Simulation summary

r2SCAN+rVV10 run on H-covered 4H-SiC(000-1) face (H:C = 1:1 in the top layer) after 9.2 H per nm² are replaced by Cl, A = 0.98 nm² per surface cell (remark: a rebuilt layer, which a real surface needn't reach; from a provisional projection; on the hexagonally stacked one of this polytype's two terraces) finished: average Si-C back-bond ICOHP before surface modification (bonds that stay intact, surface Si that receives 1 added Cl) = -7.27 eV, mean ICOHP of the intact Si–C back bonds after modification, for surface Si bonded to 1 added Cl = -7.05 eV